First-principles data

[GFN1-xTB (tight binding)] In3AlP2As2 (P3m1), -4.5% uniaxial strain along [1-100]: E_strained − E_unstrained = 8.655 meV per atom, stress along the uniaxial loading direction (positive for tension) = -2.140 GPa
[r²SCAN] VFe4AlSi2 (R-3m), -2.25% biaxial strain in the (10-10) plane: E_strained − E_unstrained = 19.90 meV per atom, average in-plane stress (tensile positive) = -13.80 GPa